interfacial N dangling bond backed by three Ga, with Cl added, in Si$_3$N$_4$ on the polar faces of Al$_{0.25}$Ga$_{0.75}$N, depth 1.0 Å in the Al$_{0.25}$Ga$_{0.75}$N, N-polar (000$\bar{1}$) face against Si$_3$N$_4$, interface 2
functional: DFT-r2SCAN
remark: one site in one model; the site was built around H, so may be tight; a lower structure may be missing; the passivant also bonds to other atoms; not checked against measurements
Cl binding energy at fixed charge state q = 0 (free-atom reference, positive = bound): 0.33 eV
E$_b$ vs. free Cl atom (E$_F$ = E$_V$ of Al$_{0.25}$Ga$_{0.75}$N, positive when bound): 1.11 eV

third transition state in the aqueous cleavage of the Ge-N bond of GeF3-NH2 (a cluster model of the oxidised surface of a nitride of Ge) by H3PO4, 3 further explicit waters, etchant at 1 mol/L, associative path; at this point: Ge-N breaks and 3 H transfers
functional: B3LYP-D4/C-PCM
interatomic distance r(Ge-N) for the bond to the departing group: 2.715 Å
absolute value of the imaginary frequency: 162 cm-1

zinc-blende InP, defect pair of antisite P on the In sublattice and Sn on the In site, charge +1, Cs symmetry, local vibrational mode: the 11th highest of 11, in a phonon gap
functional: DFT-r2SCAN
kinetic energy distribution (KED) fraction for the P atom in the defect: 0.23
proportion of the vibrational mode's kinetic energy localised on the phosphorus neighbour with the greater share among the 2 at 2.26 Å from the defect's phosphorus: 0.16
E$_{kin}$(atom)/E$_{kin}$(mode) for P at 2.26 Å from the defect P (smaller ratio of 2 such atoms): 0.15
squared amplitude of the normalised mass-weighted eigenvector on a nearby In atom (highest value among 3 such atoms): 0.07
fraction of the mode's kinetic energy on a nearby In atom (2nd largest contribution among 3 such atoms): 0.07
modal KE fraction (nearby In, 3rd highest value of 3): 0.03

h-BN (P63/mmc), Al on B's site next to C on B's site, at the measured lattice, charge 0, spin 1/2, about C1 symmetry, nucleus: B with 3 N at 1.42 to 1.48 Å, 2.49 Å from the atom with the most spin
functional: DFT-HSE06
remark: in a test radical the isotropic part was over 25% off the all-electron value
smallest-magnitude principal value of the ¹¹B hyperfine tensor: 1.47 MHz
middle ¹¹B hyperfine tensor eigenvalue (ordered by magnitude): 3.56 MHz
largest-magnitude principal value of the ¹¹B hyperfine tensor: 13.0 MHz
core spin-polarisation contribution to the ¹¹B Fermi contact term: -5.49 MHz

α-cristobalite SiO2(101) with 4.9 single silanols per nm², O atom (in C10H24N3O3W; bonded to H and O; accepting 2 H bonds from O, donating an H bond to O) of the adsorbed product of the step O-W(NtBu)2(NMe2)* + O3 → O-W(NtBu)2(NMeCH2-OOOH)* (earlier: W(NtBu)2(NMe2)2 binds at O-H and loses NMe2 as HNMe2), coverage 0.61 per nm²
functional: r2SCAN ΔSCF on r2SCAN+rVV10 geometries
remark: its lab check passed, but had no case like this; the product may have lower forms
O 1s initial-state shift vs. the substrate line: 1.87 eV

step SiH$_2$I$_2$* → SiH$_2$I* + I* on I-precovered NiSi(111) (Ni/Si termination, 5.2 I nm⁻²), cell cross-section 1.16 nm^2
functional: rev-vdW-DF2
remark: not checked against measurements; it may split as it lands; the layer rearranges into a higher form than its reference, and a lower one may exist; an adsorbed state may be short-lived
reaction energy relative to isolated adsorbed species, without coadsorbate interactions: 0.23 eV

reaction NH$_3$* → NH$_2$* + H* on Ru(10$\bar{1}$5) precovered with 1.2 DMPD per nm², 1.69 nm² cell, dmpd: 2,4-dimethylpentadienyl
functional: harmonic transition-state theory on RPBE//rev-vdW-DF2
remark: any barrier to entering the layer is left out
log10 of the unblocked reaction probability per gas-surface encounter at 300 °C (no blocking by the layer): -5.5

the reaction CH3CH(CH3)O* → CH3CHCH3* + O* on Si/Ti-terminated C54-TiSi2(131) (axes a < b < c)
functional: optB88-vdW//rev-vdW-DF2
remark: not checked against measurements
reaction energy relative to isolated adsorbed species, without coadsorbate interactions: -0.90 eV

gaseous Cu(acac)(OH2), name: (acetylacetonato)(aqua)copper
functional: G0W0@ωB97X-D3(BJ)//ωB97X-D3(BJ)
remark: not checked against measurements
BE of occupied level 13 (levels counted from the highest, degeneracies grouped): 14.2 eV
BE of occupied level 14 (levels counted from the highest, degeneracies grouped): 14.7 eV
BE of occupied level 15 (levels counted from the highest, degeneracies grouped): 15.8 eV
BE of occupied level 16 (levels counted from the highest, degeneracies grouped): 16.0 eV
BE of occupied level 17 (levels counted from the highest, degeneracies grouped): 17.1 eV
BE of occupied level 18 (levels counted from the highest, degeneracies grouped): 18.9 eV

amorphous phase of In-Ga-Zn-O with 1:2:1 cation stoichiometry, Ga atom (bonded to 4 O and 1 H; to 4 O without the defect; 2.06 Å from the defect) at an O vacancy with two H 2.2 and 4.7 Å away (charge +2; as one H on metal and a hydroxyl; the missing O was bonded to 2 In, 1 Ga and 1 Zn; the metals nearest to the vacant site are Zn at 2.0 Å, Ga at 2.1 Å, In at 2.5 Å, In at 2.9 Å and Ga at 3.2 Å)
functional: DFT-r2SCAN
remark: not checked against measurements; a learned potential made the glass; without the cell's charged background, about 0.2 eV higher per unit of positive charge; with the core hole its sign may differ
initial-state contribution to the Ga 1s binding energy shift from the average over Ga atoms in the defect-free film: 0.17 eV
defect-induced initial-state shift in the Ga 1s binding energy of the same atom: 0.05 eV

F-43m phase of BAs with C-for-B substitution at 6.25% of the B positions (doping level 2.3×10²¹ cm⁻³), periodic dopants in charge state q = 0, undoped lattice parameters from r2SCAN, w/o SOC
functional: HSE06 on r2SCAN geometries
remark: not checked against measurements
free electrons per dopant: 1
calculated energy gap of the pure host crystal: 1.825 eV

C (Fd-3m), Al on C's site next to a vacancy of C, charge 0, spin 1/2, about Cs symmetry, nucleus: C with 4 C at 1.54 to 1.56 Å, 2.46 Å from the atom with the most spin
functional: r2SCAN on HSE06 geometries
atomic spin population (Voronoi partitioning): 0.020 electrons